Simulation summary

r²SCAN+rVV10 gives the (110) surface of m-phase (P21/c) ZrO2 (bare, lowest termination found) (remark: not checked against measurements) a surface energy of 1.72 J/m².
r²SCAN+rVV10 gives the (100) surface of tetragonal (P42/nmc) Hf0.5Zr0.5O2 (indexed on the primitive cell, bare, lowest termination found) (remark: not checked against measurements) a surface energy of 1.68 J/m².
r²SCAN+rVV10 predicts that the (111) surface of m-phase (P21/c) HfO2 (with water at a chemical potential of -1.0 eV from a free molecule's energy at 0 K, lowest termination found) (remark: this method missed its lab check) has a surface energy of 1.12 J/m².